{"formula": "Mo2ReS4Se2", "sg": "Cm", "case": "sheet, 1 layer", "xc": "r2SCAN+D3(BJ)", "average nearest-neighbor distance ⟨dNN⟩ [Å]": 2.412, "thickness excluding van der Waals radii [Å]": 3.260, "a-axis length [Å]": 3.280, "length of lattice vector b [Å]": 16.79}